First-principles data

Pd14AgSn (P4/mmm) by r²SCAN → 400–700 nm absorption cross section per volume of a sphere in water in the small-particle limit 18 μm²/μm³, 700–1350 nm absorption cross section per volume of a sphere in water in the small-particle limit 3.6 μm²/μm³
La4PtAg3 (Pmm2) by r²SCAN → 400–700 nm absorption cross section per volume of a sphere in water in the small-particle limit 27 μm²/μm³, 700–1350 nm absorption cross section per volume of a sphere in water in the small-particle limit 6.3 μm²/μm³
SrMgAu (P4/nmm) by r²SCAN → 400–700 nm absorption cross section per volume of a sphere in water in the small-particle limit 34 μm²/μm³, 700–1350 nm absorption cross section per volume of a sphere in water in the small-particle limit 5.8 μm²/μm³
Ag2SbBr6 (Pnnm) by r2SCAN+rVV10 → 400–700 nm absorption cross section per volume of a sphere in water in the small-particle limit 3.5 μm²/μm³, 700–1350 nm absorption cross section per volume of a sphere in water in the small-particle limit 7.2 μm²/μm³
Ba2RhBi6 (P-3m1) by r2SCAN+rVV10 → 400–700 nm absorption cross section per volume of a sphere in water in the small-particle limit 18 μm²/μm³, 700–1350 nm absorption cross section per volume of a sphere in water in the small-particle limit 4.5 μm²/μm³
Y2PtSi3 (P6/mmm) by r²SCAN → 400–700 nm absorption cross section per volume of a sphere in water in the small-particle limit 13 μm²/μm³, 700–1350 nm absorption cross section per volume of a sphere in water in the small-particle limit 4.9 μm²/μm³
CsCl-type PuRu (Pm-3m) by r²SCAN → 400–700 nm absorption cross section per volume of a sphere in water in the small-particle limit 12 μm²/μm³, 700–1350 nm absorption cross section per volume of a sphere in water in the small-particle limit 3.3 μm²/μm³
Mo5Ge3C (P63/mcm) by r²SCAN → 400–700 nm absorption cross section per volume of a sphere in water in the small-particle limit 13 μm²/μm³, 700–1350 nm absorption cross section per volume of a sphere in water in the small-particle limit 4.4 μm²/μm³
YMg14Al (Amm2) by r²SCAN → 400–700 nm absorption cross section per volume of a sphere in water in the small-particle limit 9.2 μm²/μm³, 700–1350 nm absorption cross section per volume of a sphere in water in the small-particle limit 1.8 μm²/μm³
Mg2NiRh (P4/mmm) by r²SCAN → 400–700 nm absorption cross section per volume of a sphere in water in the small-particle limit 25 μm²/μm³, 700–1350 nm absorption cross section per volume of a sphere in water in the small-particle limit 5.1 μm²/μm³
HoZn3 (Pnma) by r²SCAN → 400–700 nm absorption cross section per volume of a sphere in water in the small-particle limit 14 μm²/μm³, 700–1350 nm absorption cross section per volume of a sphere in water in the small-particle limit 4.8 μm²/μm³
Hf2AlGe3 (Amm2) by r²SCAN → 400–700 nm absorption cross section per volume of a sphere in water in the small-particle limit 9.4 μm²/μm³, 700–1350 nm absorption cross section per volume of a sphere in water in the small-particle limit 4.7 μm²/μm³
HfTaTe4 (P2/m) by r2SCAN+rVV10 → 400–700 nm absorption cross section per volume of a sphere in water in the small-particle limit 17 μm²/μm³, 700–1350 nm absorption cross section per volume of a sphere in water in the small-particle limit 9.1 μm²/μm³
VNi4Ga (C2/m) by r²SCAN → 400–700 nm absorption cross section per volume of a sphere in water in the small-particle limit 10 μm²/μm³, 700–1350 nm absorption cross section per volume of a sphere in water in the small-particle limit 3.6 μm²/μm³
Ta2VMo (Fm-3m) by r²SCAN → 400–700 nm absorption cross section per volume of a sphere in water in the small-particle limit 12 μm²/μm³, 700–1350 nm absorption cross section per volume of a sphere in water in the small-particle limit 4.6 μm²/μm³
silicon monotelluride (P-3m1) by r2SCAN+rVV10 → 400–700 nm absorption cross section per volume of a sphere in water in the small-particle limit 9.7 μm²/μm³, 700–1350 nm absorption cross section per volume of a sphere in water in the small-particle limit 2.3 μm²/μm³